Calculated properties

AM05 predicts that neutral antisite silver on the hafnium sublattice in HfPt6Ag (P4/mmm) (relative to the pure elements, supercell of 32 atoms) (remark: doubtful: it includes the strain energy of another functional's geometry) has an E_form of 5.01 eV.
DFT-LDA gives Mg4Ag3Sn (11-20) (R-3m) (slab thickness = 7.1 Å) (remark: doubtful: it includes the strain energy of another functional's geometry) a specific surface energy of 0.94 J/m^2.
r2SCAN+rVV10 gives scandium substituting for lithium in ferroelectric LiTaO3 (R3c) (1 in every 8 substituted) a substitution energy E_sub of 0.02 eV.
GGA-PBEsol gives the (101) surface of VRh (P4/mmm) (10.8 Å film) (remark: doubtful: the cells may differ in a second way, such as a distortion that only some of them made, so their differences needn't come from the stated change) a mean density of states in a window of roughly ±0.2 eV centred on E_F of 0.862 states/eV per atom.
PET-OMat-S (machine-learned potential) predicts that Ca4Au2Ge (R-3m) (remark: without LO-TO splitting) has a highest optical phonon frequency at Γ of 198 cm-1.
TASK predicts that FePd4Co2Pt2 (C2/m) has a mean density of states in a window of roughly ±0.4 eV centred on E_F of 0.793 states/eV per atom, a degree of spin polarisation around E_F of -66.14 % and a largest atomic spin magnetic moment of 3.454 μ_B.
r²SCAN gives rhodium substituting for aluminum in sodalite-type Ca4Al6O13 (1 in every 12 substituted) a net spin magnetisation per cell of 2 μ_B and a largest atomic spin magnetic moment of 1.160 μ_B.
BEEF-vdW gives La2Ni2Ga (C2/c) a mean density of states in a window of roughly ±0.2 eV centred on E_F of 0.726 states/eV per atom.